First-principles data

When KCu4Se3 (P4/mmm) is calculated with r2SCAN, the free-carrier plasma frequency is 2.3 eV, the rms Fermi velocity √⟨v_F²⟩ is 0.32 ×10⁶ m/s, the N_↑(EF) + N_↓(EF) is 0.38 per eV per atom, the λe-ph is 0.31, the transport EPC parameter is 0.37 and the median phonon energy weighted by α_tr²F(ω)/ω is 6.6 meV.
When holes in Cu2CdGeSe3S (Cm) is calculated with r2SCAN+SOC (remark: The undoped crystal's own electrons and holes change the coefficient by 10 μV/K or more up to 10¹⁹ per cm³ at 600 K and up to 10²⁰ at 900 K, and the second set's often at heavier doping and lower temperature too. Those values, of which some even have their sign reversed, hang on the gap, and on giving electrons and holes the same relaxation time. r2SCAN usually makes a gap too narrow. HSE06 gives these bands a gap of 0.97 eV), the peak τ-scaled power factor σS²/τ at 300 K is 15 ×10¹⁰ W/(m K² s), the peak τ-scaled power factor σS²/τ at 600 K is 43 ×10¹⁰ W/(m K² s) and the peak τ-scaled power factor σS²/τ at 900 K is 71 ×10¹⁰ W/(m K² s).